Calculated properties

1. Cd$_{4}$SnSiO$_{8}$ (I-4): PBEsol hole effective mass (harmonic mean over directions) 3.017 m0, Hill-averaged shear modulus G$_{H}$ 10.28 GPa, polycrystalline Young's modulus (Hill) 29.26 GPa, c$_{11}$ 69.93 GPa, c$_{12}$ 65.45 GPa
2. Zn$_{4}$S$_{3}$Te (I-42m): r²SCAN+D4 hole effective mass (harmonic mean over directions) 0.358 m0, frequency of the highest optical mode at Γ in the computed cell 316.9 cm^-1
3. CaCd$_{3}$ZnTe$_{5}$ (R3m): r2SCAN hole effective mass (harmonic mean over directions) 0.401 m0
4. PSe$_{2}$S$_{3}$F (P1): LDA (remark: doubtful: it relaxed to a cell whose proportions differ from the given one's by over 8%) hole effective mass (harmonic mean over directions) 0.567 m0